DFT results

1. 211 MAX phase Nb2AlC, Mn(Al), 1/8 substitution: r²SCAN+rVV10 ΔE_sub 1.14 eV
2. Ag2ZnSnS3Te [P1, no. 1], As(S) (site 2 of 2), 1/15 substitution: DFT (r2SCAN) ΔE_sub 1.53 eV
3. lithium indium lead oxide (LiInPb2O6) [R3, no. 146], Hg(In), 1/4 substitution: DFT (LDA) (remark: doubtful: it includes the strain energy of another functional's geometry) ΔE_sub 4.24 eV
4. NaCl-type ThGe, In(Ge), 1/16 substitution: MACE-MPA-0 (machine-learned potential) ΔE_sub 1.86 eV
5. HfPtSi [Pnma], Nb substituting for Hf, 1 in 8: r²SCAN+D3(BJ)+SOC (remark: doubtful: it includes the strain energy of another functional's geometry) ΔE_sub 0.91 eV
6. titanium iron phosphide (TiFeP) [P-62m, no. 189], Se(P) (next to 3 Fe and 6 Ti), 1/9 substitution: MS-B86bl (remark: doubtful: it includes the strain energy of another functional's geometry) ΔE_sub 1.57 eV
7. hafnium cobalt silicide (HfCoSi) [Pnma, no. 62], Ag(Hf), 1/8 substitution: DFT-PBEsol ΔE_sub 2.59 eV
8. alpha-PbO2-type GeO2, Na(Ge), 1/16 substitution: PET-OMat-S (machine-learned potential) ΔE_sub 6.10 eV
9. niobium sulfide (NbS) [P3m1, no. 156], In(Nb), 1/18 substitution: r²SCAN+SOC (remark: doubtful: it includes the strain energy of another functional's geometry) ΔE_sub 3.12 eV
10. strontium palladium zinc germanide (SrPdZnGe2) [I-4m2, no. 119], In(Pd), 1/5 substitution: r²SCAN+rVV10 (remark: doubtful) ΔE_sub 1.00 eV
11. WMo3Se6Te2 [Cm, no. 8], As(Se) (site 1 of 3), 1/12 substitution: DFT-PBEsol (remark: doubtful: it includes the strain energy of another functional's geometry) ΔE_sub 1.39 eV
12. cesium yttrium zinc telluride (CsYZnTe3) [Cmcm, no. 63], As(Te) (6-fold site), 1/18 substitution: DFT (r2SCAN) ΔE_sub 1.91 eV
13. Sr3SbBr3 [Pm-3m, no. 221], Sn(Sb), 1/4 substitution: hybrid DFT (HSE06) (remark: doubtful: it includes the strain energy of another functional's geometry) ΔE_sub 2.30 eV
14. HfNAt, O(N) in a sheet, 1/8 substitution: DFT (r2SCAN) (remark: doubtful) ΔE_sub -1.50 eV
15. ZrPt2S3Se3 [P3m1, no. 156], As(Se) (site 2 of 3), 1/12 substitution: HSE06+D3(BJ) (remark: doubtful: it includes the strain energy of another functional's geometry) ΔE_sub 0.51 eV
16. RuSi4P4 [P1, no. 1], As(P) (site 4 of 4), 1/24 substitution: MS-PBEl (remark: doubtful: it includes the strain energy of another functional's geometry) ΔE_sub 0.55 eV
17. hexagonal Laves phase Be2W, Cr(W), 1/12 substitution: TM (remark: doubtful: it includes the strain energy of another functional's geometry) ΔE_sub 0.47 eV
18. cesium arsenide (Cs2As3) [Fmmm, no. 69], Sn(As) (site 2 of 2), 1/18 substitution: hybrid DFT (HSE06) ΔE_sub 0.70 eV
19. 6H-BaFeO3, Y(Ba) (site 2 of 2), 1/6 substitution: r²SCAN+rVV10 (remark: doubtful: it includes the strain energy of another functional's geometry) ΔE_sub -1.47 eV
20. cubic Laves phase LaAl2 [Fd-3m, no. 227], Pb(Al), 1/32 substitution: r²SCAN-L (remark: doubtful: it includes the strain energy of another functional's geometry) ΔE_sub 0.55 eV
21. intermetallic HfCuAl2 [P4/mmm, no. 123], Zr(Hf), 1/8 substitution: optB88-vdW (remark: doubtful: it includes the strain energy of another functional's geometry) ΔE_sub -0.20 eV
22. hafnium cobalt germanide (Hf4Co7Ge6) [Im-3m, no. 229], W(Hf), 1/8 substitution: DFT (r2SCAN) (remark: doubtful: the cells may be in different spin or electronic states, so their differences needn't come from the stated change) ΔE_sub 2.67 eV
23. hafnium oxide (Hf4O) [Pm-3m, no. 221], Zr(Hf) (14-fold site), 1/32 substitution: optPBE-vdW (remark: doubtful: it includes the strain energy of another functional's geometry) ΔE_sub -0.09 eV
24. SrTiSi2O7 [Cmcm, no. 63], Sn(Si), 1/8 substitution: WC (remark: doubtful: it includes the strain energy of another functional's geometry) ΔE_sub 5.40 eV
25. wurtzite-stannite Cu2HgSiSe4, Bi(Cu), 1/8 substitution: DFT (LDA) (remark: doubtful: it includes the strain energy of another functional's geometry) ΔE_sub 2.14 eV
26. intermetallic Zr2PtNi2 [P4/mbm, no. 127], Pd(Pt), 1/6 substitution: BEEF-vdW ΔE_sub 0.67 eV
27. B2 PdAl [Pm-3m], Pt substituting for Al, 1 in 16: DFT (r2SCAN) (remark: doubtful) ΔE_sub 0.58 eV
28. scandium cobalt zinc germanide (ScCo2ZnGe2) [P-3m1, no. 164], Cd(Zn), 1/6 substitution: MACE-MPA-0 (machine-learned potential) ΔE_sub 1.15 eV
29. 6H-SiC, O(C) (site 3 of 3), 1/24 substitution: SevenNet-l3i5 (machine-learned potential) (remark: doubtful: the cell, or its vacuum, may be too small for this result) ΔE_sub -1.37 eV
30. Bi3AsS3 [P21/m, no. 11], Sn(As), 1/4 substitution: SCAN+rVV10 (remark: doubtful: it includes the strain energy of another functional's geometry) ΔE_sub 1.09 eV
31. Ag3NO3Se [R3c, no. 161], Ge(O), 1/12 substitution: hybrid DFT (HSE06) (remark: doubtful: it includes the strain energy of another functional's geometry) ΔE_sub 1.68 eV
32. chalcopyrite AgAlTe2, Cl(Te), 1/16 substitution: AM05 (remark: doubtful: it includes the strain energy of another functional's geometry) ΔE_sub 0.69 eV